[RPBE] supported Pd_5 cluster on the θ-TaN(0001) surface with a complete NH layer in the next N positions, lowest form found, unreacted with the surface (remark: the same calculation in r2SCAN+rVV10 missed its lab check; a lower flat form between the capping groups may have been missed; rests on an intact structure that is metastable against reacting with the surface; a cluster changed between flat and heaped in this method; an idealized termination): energy to split into supported clusters of 3 and 2 atoms = 2.47 eV
[RPBE] Sb_5 cluster on Ru(0001) with a 1/4 ML (2×2) O overlayer in hcp hollow sites, lowest form found, unreacted with the surface (remark: the same calculation in r2SCAN+rVV10 missed its lab check; rests on an intact structure that is metastable against reacting with the surface): energy to split into supported clusters of 3 and 2 atoms = -0.94 eV